Calculated properties

Formula  Case  Theory  γ_surf [J/m^2]
Th2S3-type Ti2O3 (100)  7.8 Å film  PBEsol  1.07